When KSbS (P21/m, monoclinic) is calculated with HSE12s, the calculated direct gap E_g,dir is 0.977 eV.
Experiment gives Ni2Si (Pnma) a density of 7.2 g/cm³ (290 K). When Ni2Si (P4/nmm, tetragonal) is calculated with r2SCAN, the lattice parameter along the a axis is 3.404 Å, the cell parameter along the c axis is 5.817 Å, the density is 7.165 g/cm³ and the mean nearest-neighbour distance is 2.233 Å.